DFT results

- Cs2RbHoF6 in P21/c, #14: r2SCAN effective mass of electrons at an angle of 7° to the crystallographic a axis 0.50 mₑ, electron effective mass perpendicular to that direction 0.48 mₑ
- CeNpN3 in Pnma: r2SCAN 5d-projected local density of states at the Fermi level per eV per cerium atom 0.048, 4f-projected local density of states at the Fermi level per eV per cerium atom 1.63, 6d-projected local density of states at the Fermi level per eV per neptunium atom 0.036, 5f-projected local density of states at the Fermi level per eV per neptunium atom 0.51, 2p-projected local density of states at the Fermi level per eV per nitrogen atom 0.016
- MnSc2SnO6 in R3, #146: r2SCAN+U magnetic moment 0.0 μB/atom
- Er2S3 (erbium(III) sulfide) in P21/m, #11: r2SCAN mean net atomic charge of Er from Bader analysis 1.98 e, mean net atomic charge of S from Bader analysis -1.32 e
- Sr3Sn4 in Cmcm, #63: r2SCAN plasma frequency 2.24 eV, RMS Fermi velocity 3.86 ×10⁵ m/s, ρ·λ 44.1 ×10⁻¹⁶ Ω m², ω_p,min 1.56 eV, plasma frequency along the direction where it is highest 2.79 eV, ρ × λ (best axis) 31.9 ×10⁻¹⁶ Ω m²
- Na4EuSi2Se6 in C2, #5: r2SCAN+rVV10 V/N 25 Å3/atom
- NaScB2O5 in P21/c: r2SCAN 44 component of the elastic stiffness tensor in Voigt notation 30.4 GPa, 55 component of the elastic stiffness tensor in Voigt notation 34.3 GPa, 66 component of the elastic stiffness tensor in Voigt notation 74.1 GPa, 15 component of the elastic stiffness tensor in Voigt notation 25.0 GPa, 25 component of the elastic stiffness tensor in Voigt notation 2.0 GPa, 35 component of the elastic stiffness tensor in Voigt notation 1.4 GPa
- LiRhPtGa in F-43m, #216: r2SCAN reflectivity at 450 nm 55 %, reflectivity at 550 nm 57 %, reflectivity at 633 nm 58 %, reflectivity at 650 nm 58 %
- K2RhCl2F4 in I4/mmm, #139: HSE06 calculated smallest direct gap 1.98 eV
- Pd2RuTe6 in Pnnm, #58: r2SCAN+rVV10 density of states at the Fermi level with spin-orbit coupling 0.36 per eV per atom
- Ba2Pt4ZnAs3 in P-4m2, #115: r2SCAN ε′(633 nm) 0.19, optical dielectric constant (imaginary part, 633 nm) 14
- Sc2Zr3Al3 in Pm, #6: r2SCAN elastic shear modulus 41.8 GPa, E 109 GPa, Poisson ratio (ν) 0.30, ρ 4.50 g/cc, bulk modulus 89.2 GPa, elastic anisotropy (universal index) 1.9
- Ca6Au2Ga in Fmmm: r2SCAN Au 5d PDOS per atom integrated over occupied states 9.8, band center ε_5d − E_F of occupied Au states -4.70 eV, Ga 4s PDOS per atom integrated over occupied states 1.7, band center ε_4s − E_F of occupied Ga states -5.78 eV, Ga 4p PDOS per atom integrated over occupied states 3.5, band center ε_4p − E_F of occupied Ga states -1.20 eV
- C10H10Cu2O12 in P21/c, #14: HSE06 calculated smallest direct gap 3.74 eV
- C14H17NO2S3 in P-1, #2: r2SCAN+rVV10 V/N 10 Å3/atom
- Sc4Co3 in R-3m, #166: r2SCAN V/N 17 Å3/atom